According to PBEsol on r2SCAN+rVV10 geometries, Al in place of Hf at the 180° domain wall on (010) in polar orthorhombic (Pca21) Hf0.5Zr0.5O2 (with the tetragonal pattern kept and the polar layers in register, cations ordered in planes that alternate along c, at -2% biaxial strain across the polar axis, charge -1, defect at (0, 0, 0) of the non-polar parent's cell, one defect per 53 Å² of wall) (remark: not checked against measurements; uncorrected for its images' field, which can attract the wall) has an absolute domain-to-domain energy difference of the defect of 0.006 eV.
According to PBEsol at r2SCAN's lattice, Ga on Al's site next to N on O's site in alpha-Al2O3 [R-3c] (charge -1, C1 symmetry, local vibrational mode: the only one) (remark: its lab check passed, but had no case like this) has a harmonic vibrational wavenumber of 931 1/cm.
At the r2SCAN+rVV10 level, a Zn atom (in C2H5Zn; bonded to C, and to 3 N of the surface) of the adsorbed product of the step N-H* + ZnEt2 → N-ZnEt* + C2H6 on TiN(111), with a full layer of NH in the places of the next N (coverage 1.08 per nm²) (remark: an idealized termination; the product may have lower forms) shows an internuclear distance of the zinc-carbon bond of 1.95 Å, a distance from Zn to the nearest surface N atom of 1.93 Å, a maximum bond length r_max(Zn–N_surf) of 2.27 Å and a Δz above the uppermost heavy atom of the adsorbate-free surface of 1.3 Å.
At the RPBE//r2SCAN+rVV10 level, the removal of one surface atom as TaF(g) on bare TaN(100) in the cubic structure following fluorine adsorption, 10.4 × 10¹⁴ cm⁻² F added (A = 0.77 nm² per surface cell) (remark: not checked against measurements; an upper bound; r2SCAN+rVV10's magnetism here may be an artefact; the starting surface has a lower form) shows a ΔE_removal at the most favorable site found, with any ligands drawn from the surface of 6.11 eV.
According to DFT-r2SCAN, Ar trapped at a vacancy of Ti in Ti5Si3 [P63/mcm] (the lowest of the inequivalent Ti sites) (remark: not checked against measurements; includes the vacancy's move to another kind of site) has a base-10 logarithm of the number of vacancies per host atom needed to bind half of the argon atoms at 100 °C of -13.7, a base-10 logarithm of the number of vacancies per host atom needed to bind half of the argon atoms at 400 °C of -8.3 and a base-10 logarithm of the number of vacancies per host atom needed to bind half of the argon atoms at 800 °C of -5.8.
According to DFT-r2SCAN, one H substituting for O in amorphous In-Hf-Zn oxide (In:Hf:Zn = 3:1:2) (q = 0, H–Hf = 1.90 and 1.91 Å, nearest O at 2.37 Å from H) (remark: a learned potential made the glass) has a net Bader charge of H of -0.59 e.
At the r2SCAN+rVV10 level, the etch step (*Si)2SiF2 + Br2(g) → (*Si)SiBrF2 + *SiBr (Br2 breaking the Si-Si back bond; once the site has reacted with 1 F2) on F-Si(111) surface with each top Si atom singly terminated (1.15 nm² slab model) (remark: this method missed its lab check on barriers; a lower path may exist; an adsorbed atom starts beneath the surface; other bonds change too) shows a reverse activation energy of 1.62 eV.
According to r2SCAN on HSE06 geometries, Fe on Hf's site in HfZrO4 [Pc] (polar orthorhombic phase, Hf and Zr in alternate (001) planes, charge +1, spin 5/2, about C1 symmetry, nucleus: O with 1 Fe at 1.88 Å, 1 Hf at 2.11 Å and 1 Zr at 2.23 Å, 1.88 Å from the atom with the most spin) (remark: a lower, rearranged state exists; in a test radical the isotropic part was over 25% off the all-electron value) has an a_iso(¹⁷O) of -6.54 MHz and an electron–nuclear dipolar coupling constant T for ¹⁷O (A∥ = A_iso + 2T) of -4.78 MHz.
According to HSE06 ΔSCF on r2SCAN+rVV10 geometries, an N atom (bonded to 2 C and Si, and to Hf of the surface) of intact adsorbed SiMe3(NMe2) on fluorinated (001) surface of monoclinic HfO₂ with a bridging F coverage of 7.6 nm⁻² (coverage = 0.95/nm2) (remark: its lab check passed, but had no case like this; one of several forms of this termination; the surface is metastable, as it has a lower form) has a N 1s BE (vs. E_vac of the adsorbate-free surface, one-point calibration to experiment) of 404.75 eV.
According to LAK on r2SCAN geometries, Cl-doped wurtzite CdS (P6₃mc) with 6.25% of the S sites replaced by Cl (1.2×10²¹ cm⁻³) (neutral dopants in a periodic supercell, lattice constants fixed at the undoped r2SCAN+rVV10 values, without SOC) (remark: the same calculation in HSE06 missed its lab check) has a Fermi level relative to the valence band maximum of 3.136 eV, a doping-induced increase in optical bandgap of 1.369 eV, an electron conductivity effective mass of 0.516 mₑ and an unscreened plasma energy ħω_p of 1.83 eV.
At the PW6B95-D3(BJ)//ωB97X-D3(BJ) level, the gas-phase abstraction Rh(EtCp)(cod) + OH → Rh(cyclo[C(CH2CH2)CHCHCHCH])(cod) + H2O (cod: 1,5-cyclooctadiene) (remark: the same calculation in ωB97M-V missed its lab check on activation energies) shows an enthalpic barrier at 298 K from infinitely separated reactants along the doublet reaction path of -6.2 kJ/mol.
According to r2SCAN molecular dynamics, one impact of a neutral 15 eV Ar atom on free monolayer of h-BN (0° (normal) incidence, 0.71 Å from B and 0.73 Å from N, both at zero depth, 0 K, depth below the topmost host atom, negative for positions above it) (remark: one trajectory, not a mean) has a potential energy gain after 95.3 fs of 7.43 eV, a potential energy gain after 122.4 fs of 6.04 eV and a potential energy gain after 164.3 fs of 5.38 eV.
According to r2SCAN+rVV10 on rescaled PBEsol geometries, an atomic C adsorbate on the (111)-oriented surface of aluminum [Fm-3m] (unreconstructed stepped (332) slab, type-B close-packed step edge with a triangular microfacet, terraces 13.1 Å across, 8.5 Å of step per C atom) (remark: this method missed its lab check; sensitive to the k-mesh) has a step-edge binding energy Eb (most favourable terrace site to most favourable step site, positive for attraction to the step) of 0.30 eV, a step energy change Δβ per unit length (C moved from terrace to step) of -35 meV/Å, a base-10 logarithm of the occupation of the most favourable step site relative to the most favourable terrace site (dilute Boltzmann approximation, 25 °C) of 5.0, a base-10 logarithm of the occupation of the most favourable step site relative to the most favourable terrace site (dilute Boltzmann approximation, 200 °C) of 3.2 and a base-10 logarithm of the occupation of the most favourable step site relative to the most favourable terrace site (dilute Boltzmann approximation, 400 °C) of 2.2.
According to r2SCAN on r2SCAN+rVV10 geometries, a surface O atom (bonded to H and Zn, and to B of the adsorbate; donating an H bond to O; 0.6 Å above the adsorbate-free surface's top heavy atom) beside intact adsorbed BF3 on hydroxyl-terminated wurtzite ZnO(0001) with bridging OH at a surface density of 5.6 nm⁻² (coverage = 0.92/nm2) (remark: the slab has an unscreened polarization field; a bond of the surface opens) has a ground-state QTAIM charge of O of -1.46 e and a final-state Bader charge of O, including the core-hole charge of -0.85 e.
According to r2SCAN+rVV10//rev-vdW-DF2, the reaction Ti(N(CH3)2)2Cl2* → Ti(N(CH3)2)Cl2* + N(CH3)2* on Si-terminated C54-TiSi2(111) precovered with 8.8 Si per nm² (lateral cell area: 1.36 nm²) (remark: the same calculation in rev-vdW-DF2 missed its lab check on clean surfaces' barriers; DFT didn't follow the whole path) has an intrinsic activation energy of the surface step, from the adsorbed reactant of 0.23 eV and a TS energy vs. gas-phase reactant of -0.77 eV.
At the r2SCAN on HSE06 geometries level, a substitutional beryllium impurity at the gallium site adjacent to a gallium-site vacancy in gallium nitride (charge -1, spin 3/2, about C1 symmetry, nucleus: Ga with 4 N at 1.93 to 1.95 Å, 3.93 Å from the atom with the most spin) (remark: the isotropic part lacks core polarization; in a test radical the isotropic part was over 25% off the all-electron value) shows an A_iso(⁶⁹Ga) of -32.9 MHz and a ⁶⁹Ga anisotropic hyperfine parameter b (A∥ = a + 2b) of 0.93 MHz.
According to RPBE, Pt on Co's site near Co on Si's site in cobalt disilicide [Fm-3m] (remark: not checked against measurements) has an E_f − E_f(Pt_Si) of 0.17 eV.
According to DFT-r2SCAN, a zinc-site vacancy adjacent to the hydrogen interstitial in sphalerite (zinc sulphide) (charge -1, atom: Zn with 4 S at 2.27 to 2.38 Å, 3.7 Å from the defect) (remark: leaves out electrons in basins with no nucleus) has a Zn Bader charge q (ground state) of 0.93 e and a defect-induced change in the Bader charge on zinc of -0.01 e.
According to harmonic transition-state theory on rev-vdW-DF2, Cl elimination from adsorbed RhCl₃ to adsorbed RhCl₂ on Si-terminated RhSi(011) (MnP-type, lattice axes b < a < c) carrying 15.2 H/nm² (lateral cell area: 1.58 nm²) (remark: this method missed its lab check on clean surfaces' barriers; an adsorbed state may be short-lived; the saddle has no imaginary mode on a rigid slab; may be too fast, as any rise to the separated fragments isn't counted) has a log10 k_fwd (s⁻¹) at 200 °C of 4.6, a log10 k_fwd (s⁻¹) at 300 °C of 5.9 and a log10 k_fwd (s⁻¹) at 400 °C of 6.9.
At the HSE06-D3(BJ)//r2SCAN+rVV10 level, a neutral Cd atom on In's site in H-capped InP(001)-2×2 (one H atom per surface dimer, 1.39 nm² supercell) (remark: r2SCAN+rVV10 missed its lab check; its electronic state is in doubt) shows a segregation energy from the tenth atomic layer to the second atomic layer (negative if favourable) of -0.40 eV, a segregation energy from the tenth atomic layer to the fourth atomic layer (negative if favourable) of -0.33 eV, a segregation energy from the tenth atomic layer to the sixth atomic layer (negative if favourable) of -0.04 eV and a segregation energy from the tenth atomic layer to the eighth atomic layer (negative if favourable) of -0.04 eV.
According to PBEsol on HSE06 geometries, a substitutional osmium impurity at the germanium site in rutile germania (charge 0, spin 1, about D2h symmetry, nucleus: Ge with 6 O at 1.88 to 1.91 Å, 3.44 Å from the atom with the most spin, mean of 4 alike) (remark: the isotropic part lacks core polarization) has an isotropic ⁷³Ge hyperfine constant of 1.44 MHz and an anisotropic ⁷³Ge hyperfine coupling constant b (A∥ = a + 2b) of -0.03 MHz.
At the PBEsol on r2SCAN geometries level, a substitutional potassium impurity at the tantalum site in tantalum disilicide [P6₂22] (remark: not checked against measurements) shows a K impurity formation energy, referenced to bulk K and bulk Ta of 6.59 eV.
At the DD-r2SCAN level, Zn on Al's site next to a vacancy of Al in wurtzite AlN [P63mc] (net spin 2 μB at charge 0 and 3 μB at charge -1) (remark: the spin is unsure; may be a broken-symmetry spin state; such values missed their lab check) shows an emission bandwidth at 0 K for hole capture by a center of charge -1 of 0.55 eV.
According to r2SCAN-D4//ωB97X-D3(BJ), the gas-phase proton-transfer reaction SiF₄ + PH₃ → PH₂SiF₃ + HF (remark: the same calculation in ωB97M-V missed its lab check on activation energies) has an enthalpy of the singlet transition state relative to the separated reactants at 298 K of 215.0 kJ/mol.